Calculated properties

r2SCAN meta-GGA run on ScHfN(101̄3) (P3m1, No. 156) finished: specific surface energy = 1.8 J/m2